First-principles data

Q: What does r2SCAN meta-GGA give for gallium-doped wurtzite Al₀.₇₅Sc₀.₂₅N (8.33% of cation sites) (single-domain (0001) epitaxial film, +2% biaxial strain, alloy modeled by one Al₃₂Sc₁₂Ga₄N₄₈ SQS) (remark: not checked against measurements)?
A: The piezoelectric constant e33 is 2.64 C/m², the piezoelectric constant e31 is -0.59 C/m², the piezoelectric constant e15 is -0.13 C/m² and the piezoelectric constant e31,f of a clamped film is -2.11 C/m².

Task: estimate the r2SCAN meta-GGA result for ZrO₂:(Sc,Nb) in the polar Pca2₁ phase, on 12.5% and 12.5% of cation sites respectively (no applied stress, random alloy modelled by one Zr₂₄Sc₄Nb₄O₆₄ SQS, single-domain, axis convention: 1 the longest axis, 3 parallel to P on the fluorite-referenced branch) (remark: not checked against measurements).
Answer: piezoelectric constant e33 -1.64 C/m², piezoelectric constant e31 -2.74 C/m², piezoelectric constant e32 -2.21 C/m², piezoelectric constant e15 -0.46 C/m² and piezoelectric constant e24 0.76 C/m²

Task: estimate the HSE06 hybrid DFT result for wurtzite GaN with Gd on 50% of the cation sites (stress-free, one quasi-random Ga24Gd24N48 cell, single domain) (remark: not checked against measurements).
Answer: piezoelectric constant e33 2.20 C/m², piezoelectric constant e31 -0.61 C/m², piezoelectric constant e15 -0.17 C/m² and piezoelectric constant e31,f of a clamped film -2.02 C/m²

Q: What does DFT (PBEsol) give for O-doped wurtzite AlN with O on 6.25% of anion sites and charge-compensating vacancies on 2.08% of cation sites ((0001) film at +3% biaxial strain, Al47N45O3 cell, single domain) (remark: not checked against measurements)?
A: The piezoelectric constant e33 is 2.28 C/m², the piezoelectric constant e31 is -0.62 C/m², the piezoelectric constant e15 is -0.16 C/m² and the piezoelectric constant e31,f of a clamped film is -1.59 C/m².

Task: estimate the HSE06 hybrid DFT result for strontium- and titanium-codoped wurtzite AlN, with 4.17% and 4.17% of cation sites occupied, respectively (zero stress, one Al₄₄Sr₂Ti₂N₄₈ special quasirandom structure (SQS), single-domain) (remark: not checked against measurements).
Answer: piezoelectric constant e33 1.64 C/m², piezoelectric constant e31 -0.52 C/m², piezoelectric constant e15 -0.34 C/m² and piezoelectric constant e31,f of a clamped film -1.09 C/m²

Q: What does HSE06 hybrid DFT give for wurtzite Al0.75Sc0.25N with Zn on 8.33% of the cation sites and Zr on 8.33% of the cation sites (stress-free, one quasi-random Al28Sc12Zr4Zn4N48 cell, single domain) (remark: not checked against measurements)?
A: The piezoelectric constant e33 is 2.62 C/m², the piezoelectric constant e31 is -0.69 C/m², the piezoelectric constant e15 is -0.27 C/m² and the piezoelectric constant e31,f of a clamped film is -2.39 C/m².

Task: estimate the r2SCAN meta-GGA result for wurtzite Al0.75Sc0.25N with Si on 6.25% of the cation sites and compensating vacancies on 2.08% of the cation sites ((0001) film at -2% biaxial strain, one quasi-random Al32Sc12Si3N48 cell, single domain) (remark: not checked against measurements).
Answer: piezoelectric constant e33 1.61 C/m², piezoelectric constant e31 -0.66 C/m², piezoelectric constant e15 -0.43 C/m² and piezoelectric constant e31,f of a clamped film -1.32 C/m²

Q: What does r2SCAN meta-GGA give for polar orthorhombic (Pca21) HfO2 ((011) film at +1% biaxial strain, single domain, axis 1 the long one and 3 along the polarization as counted from fluorite) (remark: not checked against measurements)?
A: The piezoelectric constant e33 is -1.42 C/m², the piezoelectric constant e31 is -2.44 C/m², the piezoelectric constant e32 is -1.64 C/m², the piezoelectric constant e15 is -0.45 C/m² and the piezoelectric constant e24 is 0.57 C/m².